Task: estimate the PBE result for rock-salt RbCl [Fm-3m] (+3% biaxial strain in the (001) plane).
Answer: E_strain 6.474 meV atom⁻¹ and direction-averaged in-plane stress σ_ip (positive for tension) 0.840 GPa

Task: estimate the PET-OMAD-S (machine-learned potential) result for Pt₃Cd₃Sn₂ intermetallic [Pm].
Answer: E_form -0.29 eV/atom

Q: What does PBEsol give for In₃BAs₃Bi [Amm2] (remark: without LO-TO splitting)?
A: The highest Γ-point phonon frequency is 572 cm⁻¹.

Q: What does B3LYP give for lead tin titanium oxide (Pb₂SnTiO₆) [P4mm]?
A: The calculated energy band gap is 3.86 eV.